formula & space group & case & theory & remark & result \\
\hline
O vacancy decorated with 2 H atoms near the (001) interface of monoclinic HfO$_2$ on amorphous SiO$_2$ & - & 0.7 Å from interface 1, on the monoclinic HfO$_2$ side & hybrid DFT (HSE06) & one site in one model; the passivant doesn't stay bonded at the defect; a nearby site is lower; a lower state of another sort isn't counted; its depth differs with its charge; not checked against measurements & binding energy (positive if bound) relative to 2 free H atoms (Fermi level at the VBM of monoclinic HfO2) 9.61 eV \\
product complex (PC) for the ligand exchange WH$_3$(O)Cl(g) + AlH$_3$(g) → WH$_4$(O)(g) + AlH$_2$Cl(g) & - & spin singlet & ωB97X-D3(BJ) & - & W-Cl distance (bond that the reaction breaks) 4.07 Å; W-Cl Mayer bond order (bond that the reaction breaks) 0.00; Al-H distance (bond that the reaction breaks) 4.21 Å; Al-H Mayer bond order (bond that the reaction breaks) 0.00; W-H distance (bond that the reaction forms) 1.70 Å; W-H Mayer bond order (bond that the reaction forms) 0.91 \\
O interstitial at the SiO$_2$/Si$_{0.5}$Ge$_{0.5}$(001) interface (Si$_{0.5}$Ge$_{0.5}$ strained to Si) & - & 0.8 Å into the Si$_{0.5}$Ge$_{0.5}$ from interface 2, 2 Si neighbours at charge 0, 2 Si at charge -2 & TASK & one site in one model; a metastable level in HSE06; the defect moves or rebonds away from this site; its depth differs with its charge; the same calculation in HSE06 missed its lab check & transition level above valence band of Si0.5Ge0.5 (-1/-2) 0.62 eV \\
monoclinic ordered Ga$_{0.125}$Al$_{0.875}$N & Cm, monoclinic & interstitial palladium atom (Pd$_{\mathrm{i}}$), alloy with ordered site occupancies & hybrid DFT (HSE06) & a lower state may be missing; this method missed its lab check & lowest stable charge -2 e \\
4H-silicon carbide & - & pair made of a titanium-on-silicon substitution and a magnesium-on-silicon substitution (TiSi–MgSi), 4H polytype, charge -1, spin 1/2, on the quasi-cubic site of Si and the quasi-cubic site of Si, about C1 symmetry, nucleus: Si with 4 C at 1.85 to 1.88 Å, 1.85 Å from the atom with the most spin & r²SCAN on HSE06 geometries & the isotropic part lacks core polarization & isotropic ²⁹Si hyperfine coupling a 27.0 MHz; axial ²⁹Si hyperfine coupling b (A∥ = a + 2b) 0.79 MHz \\
c-silicon & - & pair made of an interstitial carbon atom and gold on a lattice site (C$_{\mathrm{i}}$–Au$_{\mathrm{Si}}$), global-minimum configuration found for each charge state & DFT (r2SCAN) & the spin is unsure & lowest principal value of the elastic dipole (positive if it expands the crystal) (charge 0) -6.9 eV; middle principal value of the elastic dipole (positive if it expands the crystal) (charge 0) 4.0 eV; highest principal value of the elastic dipole (positive if it expands the crystal) (charge 0) 15.0 eV \\
tetragonal Al$_3$Ti (titanium trialuminide) & I4/mmm, tetragonal & unsupported nanowire of diameter 1.58 nm with its axis along [100], made, tI8 D0₂₂ lattice, 48 atoms per period along the axis, as Al$_{36}$Ti$_{12}$ & PBEsol on rescaled r²SCAN geometries & functionals differ widely on its moments & largest atomic magnetic moment 0.33 μB; lowest atomic magnetic moment (negative if opposed to the largest) -0.04 μB; net sum of the atomic magnetic moments (per 48-atom cell) 1.41 μB \\
cubic ordered ZnSe$_{0.25}$S$_{0.75}$ & P-43m, cubic & silver-on-zinc substitution (AgZn), alloy with ordered site occupancies & r²SCAN with HSE06 band edges & a further charge may be stable; this method missed its lab check & highest stable charge 0.00 e; lowest stable charge -1 e \\
monoclinic hafnium oxide & P2$_1$/c, monoclinic & pair made of an oxygen-site vacancy and a calcium-on-hafnium substitution (VO–CaHf), global-minimum configuration found for each charge state & hybrid DFT (HSE06) & the supercell may bias an open shell's anisotropy; its two charges lie on unlike sites or axes; not checked against measurements & transition level above the valence band top at a hydrostatic volume change of -1.5% (-1/-2) 4.962 eV; transition level above the valence band top at a hydrostatic volume change of +1.5% (-1/-2) 4.933 eV; transition level above the valence band top at -2% biaxial strain in the (001) plane (-1/-2) 5.147 eV; transition level above the valence band top at +2% biaxial strain in the (001) plane (-1/-2) 4.802 eV; transition level above the valence band top at -1% strain under uniaxial stress along [100] (-1/-2) 4.975 eV; transition level above the valence band top at +1% strain under uniaxial stress along [100] (-1/-2) 4.910 eV \\
Mo(PF$_3$)$_6$* → Mo(PF$_3$)$_5$* + PF$_3$* on NH/Mo(110) (NH precoverage = 6.8 nm⁻²) & - & slab cell with a surface area of 1.75 nm² & RPBE//rev-vdW-DF2 & only an estimate, as no saddle converged; the reactant is unbound in this method, so this means little & activation barrier from the adsorbed reactant 1.78 eV \\
noncrystalline SiO$_2$ with a mixed termination of Me3SiO (2.1 per nm²) and OH (2.1 per nm²) & - & etch step (*O)3Si(OSi(CH3)3) + HF(g) + H2O(g) → (*O)2SiF(OSi(CH3)3) + *OH + H2O(g) (HF breaking the Si-O back bond, with H2O as the proton's relay), Si site with initial Si-O bond lengths of 1.59, 1.61, 1.65 and 1.65 Å, cleavage of the 1.61 Å bond, 1.45 nm² surface cell & HSE06-D3(BJ)//r²SCAN+rVV10 & one patch of a glass that a learned potential made; one site of one small amorphous model; the saddle covers only part of the step & computed gap of the thin slab with its surface states (at the transition state) 6.39 eV \\
the product complex of the gas-phase protolysis Sc(MeCp)3 + HI → Sc(MeCp)2I + MeCpH & - & singlet; MeCpH: 1-methylcyclopentadiene & PW6B95-D3(BJ)//ωB97X-D3(BJ) & not checked against measurements & enthalpy at 298 K relative to the separated reactants -142.7 kJ/mol \\
gas-phase ligand transfer Pt(CH$_3$)$_2$(1,5-cod) + GeH$_4$ → PtH(CH$_3$)(1,5-cod) + GeH$_3$CH$_3$ & - & cod: 1,5-cyclooctadiene & transition-state theory with Eckart tunneling on PW6B95-D3(BJ)//ωB97X-D3(BJ) & not checked against measurements & log10 of the rate constant in cm³ molecule⁻¹ s⁻¹ (100 °C, high-pressure limit) -31.9; log10 of the rate constant in cm³ molecule⁻¹ s⁻¹ (200 °C, high-pressure limit) -28.2; log10 of the rate constant in cm³ molecule⁻¹ s⁻¹ (300 °C, high-pressure limit) -25.8; log10 of the rate constant in cm³ molecule⁻¹ s⁻¹ (400 °C, high-pressure limit) -24.1 \\
cubic MgO (magnesium oxide) & Fm-3m, cubic & bismuth-on-magnesium substitution (BiMg), [defect] = 1×10²⁰ cm⁻³, q = +3, ignoring scattering from mobile carriers & r²SCAN + T-matrix and Boltzmann transport & this method missed its lab check on dopants that give free carriers & mean phonon-defect scattering rate from the mass change alone (2 THz) 15 ns⁻¹; mean phonon-defect scattering rate from the mass change alone (3 THz) 700 ns⁻¹; mean phonon-defect scattering rate from the mass change alone (4 THz) 150 ns⁻¹; mean phonon-defect scattering rate from the mass change alone (6 THz) 44 ns⁻¹; mean phonon-defect scattering rate from the mass change alone (8 THz) 27 ns⁻¹; mean phonon-defect scattering rate from the mass change alone (12 THz) 22 ns⁻¹ \\
one F atom on a free-standing trigonal prismatic (1H) MoS$_2$ monolayer with one top-plane S atom removed & - & binding site reached on arrival from beneath & HSE06-D3(BJ) on r²SCAN+rVV10 geometries & - & net spin moment 1 μB; size of the largest atomic moment that opposes the main one (in its PAW sphere) 0.30 μB; size of the largest atomic moment (in its PAW sphere) 0.63 μB; computed gap between the filled and empty levels at Γ (in a periodic sheet of 80 atoms) 1.19 eV \\
baddeleyite (zirconia) & - & rhodium-on-zirconium substitution (RhZr), charge 0, spin 1/2, about C1 symmetry, nucleus: O with 1 Rh at 1.90 Å and 2 Zr at 2.10 to 2.19 Å, 1.9 Å from the atom with the most spin & r²SCAN on HSE06 geometries & in a test radical the isotropic part was over 25% off the all-electron value & isotropic ¹⁷O hyperfine coupling a -18.7 MHz; axial ¹⁷O hyperfine coupling b (A∥ = a + 2b) -22.8 MHz \\
Ge(111):H (1 H per top Ge) & - & etch step (*Ge)GeH3 + H2O(g) → *GeH + GeH3(OH)(g) (H2O breaking the last Ge-Ge back bond), A$_{cell}$ = 1.25 nm² & rev-vdW-DF2//r²SCAN+rVV10 & not checked against measurements & adsorption energy before reaction (negative if bound) -0.12 eV; reaction energy (from the separated reactants to the separated products) 0.53 eV; reaction energy (from the separated reactants to the adsorbed products, before desorption) 0.32 eV; desorption energy of the gaseous product 0.22 eV \\
HfZrO4 & Pc & Sr on Hf's site next to Sr on Hf's site, polar orthorhombic phase, Hf and Zr in alternate (001) planes, charge -1, spin 1/2, about C1 symmetry, nucleus: Sr with 8 O at 2.34 to 3.08 Å, part of the defect, 3.51 Å from the atom with the most spin & PBEsol on HSE06 geometries & this charge is never the stable one & quadrupole coupling eQVzz/h of ⁸⁷Sr 77.2 MHz; net spin on the atom (in its Voronoi cell) 0.000 electrons \\
bare Re(0001) facet & - & reaction Ti(NMe2)4 → Ti(NMe2)3* + NMe2* (dissociative adsorption), in-plane supercell area 1.05 nm² & r²SCAN+rVV10 & - & zero-point correction to the activation barrier (from the adsorbed state) -0.03 eV; zero-point correction to the transition-state energy (relative to the separated reactants) -0.03 eV; zero-point correction to the adsorption energy before reaction 0.00 eV; zero-point correction to the reaction energy (from the separated reactants to the product) 0.00 eV \\
gas-phase oxidative addition MoHCp(CO)2 + H2 → MoH3Cp(CO)2 & - & - & transition-state theory with Eckart tunneling on CCSD(T)//ωB97X-D3(BJ) & the same calculation in ωB97M-V missed its lab check on rates; in ωB97M-V at 300 °C it's limited by collisions, so only an upper bound; overstated, as the saddle lies below the reactants; may be far slower at low pressure; its basis overbinds saddles with such heavy atoms, so the barrier is probably too low & log10 of the rate constant in cm³ molecule⁻¹ s⁻¹ (100 °C, high-pressure limit) -8.8; log10 of the rate constant in cm³ molecule⁻¹ s⁻¹ (200 °C, high-pressure limit) -8.8; log10 of the rate constant in cm³ molecule⁻¹ s⁻¹ (300 °C, high-pressure limit) -8.7; log10 of the rate constant in cm³ molecule⁻¹ s⁻¹ (400 °C, high-pressure limit) -8.7 \\
clean GaAs(110), strained by +3.0% in its plane & - & reaction PH3(g) → PH2* + H* (dissociative adsorption; PH2 goes to the Ga atom and H to the As atom) at two bonded surface atoms (bare Ga and bare As), 1.44 nm² cell & r²SCAN+rVV10 & - & length of the new P-Ga bond in the product 2.33 Å; length of the new H-As bond in the product 1.51 Å \\
amorphous In-Zn-O with In:Zn = 5:1 & - & O atom (bonded to 3 In; to 4 In without the defect; 2.07 Å from the defect) at interstitial H (charge -1; as a hydroxyl; nearest metals In at 2.5 Å, In at 2.5 Å, In at 2.6 Å, In at 2.9 Å and In at 2.9 Å) & LAK on r²SCAN geometries & such values missed their lab check; a learned potential made the glass; the structure isn't a minimum in HSE06; it may ionize in a larger cell; metals trap two of the electrons, and in HSE06 such forms are almost never as stable as charge +1; includes a lasting rearrangement of the glass & quadrupole coupling C_Q of ¹⁷O 5.25 MHz \\
hexagonal La2O3 & P-3m1 & Y on La's site next to Y on La's site, charge -1, spin 1/2, about C1 symmetry, nucleus: O with 1 Y at 2.27 Å and 3 La at 2.33 to 2.46 Å, 4.62 Å from the atom with the most spin & r²SCAN on HSE06 geometries & the defect's images may have set the spin's place & quadrupole coupling eQVzz/h of ¹⁷O 0.83 MHz; net spin on the atom (in its Voronoi cell) 0.053 electrons \\
a-In–Ga–Zn–O with cation ratio In:Ga:Zn = 3:2:1 & - & O atom (bonded to 2 In and 2 Ga at 1.92 to 2.24 Å), pristine, quenched model 7 & LAK on r²SCAN geometries & such values missed their lab check; a learned potential made the glass & quadrupole coupling C_Q of ¹⁷O 3.24 MHz \\
amorphous Ga-Zn-O with Ga:Zn = 1:2 & - & O atom (neighbours Ga at 1.87 Å (which has 4 O), Zn at 1.98 Å (4 O), Zn at 2.00 Å (4 O), Zn at 2.09 Å (4 O)), sample 2, generated by quenching, no defect introduced, smeared by 1 eV, energy axis anchored to the peak position measured for ZnO & LAK with a full core hole on r²SCAN geometries & not checked against measurements; a learned potential made the glass & peak cross-section of the O K-edge absorption (the only peak) 1.34 Mb \\
cubic ZnS (F-43m) with Br on 3.12% of the S sites (8.0×10²⁰ cm⁻³) & - & periodic array of neutral dopants, at the undoped r2SCAN lattice, no spin-orbit coupling & HSE06 on r²SCAN geometries & this method missed its lab check; the sampled k-points may miss some valleys & rise of the absorption edge (undoped host with as many electrons in jellium) 1.065 eV; optical effective mass (undoped host with as many electrons in jellium) 0.419 m_e; unscreened plasma energy (undoped host with as many electrons in jellium) 1.62 eV \\
amorphous Ga-Zn-O with Ga:Zn = 5:1 & - & Ga atom (bonded to 4 O; 3.01 Å from the defect) at interstitial H (charge -1; as H on metal; nearest metals Ga at 1.6 Å, Ga at 2.1 Å, Ga at 2.5 Å, Ga at 3.0 Å and Ga at 3.7 Å) & DFT (r2SCAN) & not checked against measurements; a learned potential made the glass; usually not the lowest form at this charge; includes a lasting rearrangement of the glass; without the cell's charged background, about 0.2 eV higher per unit of positive charge; with the core hole its sign may differ & initial-state Ga 1s binding-energy shift (relative to its element's mean in the defect-free film) -0.48 eV; initial-state Ga 1s binding-energy shift (relative to the same atom without the defect) 0.06 eV \\
a-In–Ga–Zn–O with cation ratio In:Ga:Zn = 2:1:3 & - & In atom (neighbours O at 2.14, 2.18, 2.18, 2.19 and 2.25 Å; H at 1.95 Å; nearest metal Zn at 3.06 Å; 1.95 Å from the defect) at an O vacancy holding one H (charge +1; as H on metal; the missing O was bonded to 3 In and 1 Zn; nearest metals In at 2.0 Å, In at 2.1 Å, Zn at 2.5 Å, In at 2.6 Å and Zn at 3.2 Å) & HSE06 ΔSCF on r²SCAN geometries & not checked against measurements; a learned potential made the glass; without the cell's charged background, about 0.2 eV higher per unit of positive charge & core-level In 3d binding-energy shift (relative to its element's mean in the defect-free film) 0.11 eV \\
Σ25 (710)[001] symmetric tilt grain boundary in β-Sn & - & - & DFT (r2SCAN) & not checked against measurements; r2SCAN puts another bulk phase lower; may depend on the cell's size; the boundary is a wide layer & work of separation 0.66 J/m² \\
Ru(0001)-(1×1)-H with H in all fcc hollows & - & C atom (in a molecule with no bond to the surface; bonded to H, O and C) of intact adsorbed benzaldehyde, θ = 0.99 nm⁻² & r²SCAN ΔSCF on r²SCAN+rVV10 geometries & not checked against measurements & initial-state part of the C 1s shift (relative to C bonded to H, O and C in gaseous benzaldehyde, after adding the adsorbate-free surface's work function) 0.35 eV \\
ZrSiO4 & I41/amd & vacancy of O, net spin 1 μB at charge -1 and 0 μB at charge -2, in a metastable form at charge -1 & HISS & the spin is unsure; a lower electronic state was found; such values missed their lab check & relaxation energy (charge -1, from the geometry of charge -2) 1.06 eV; Huang Rhys factor (charge -1, from the geometry of charge -2) 31; effective phonon energy (charge -1, along the -1/-2 configuration coordinate) 28 meV; relaxation energy (charge -2, from the geometry of charge -1) 1.05 eV; Huang Rhys factor (charge -2, from the geometry of charge -1) 27; effective phonon energy (charge -2, along the -1/-2 configuration coordinate) 31 meV \\
the aqueous cleavage of the Si-O bond of Si(OSiH3)F2-OSiH3 (a cluster model of SiO2) by acid hydrolysis with H3O⁺ & - & 4 further explicit waters, etchant at 1 mol/L, associative path & ωB97M-V/SMD//B3LYP-D4 & this method missed its lab check; probably too high, as the hydronium must stay beside the bond & Gibbs energy of the product complex relative to the separated reactants (25 °C) 44.4 kJ/mol \\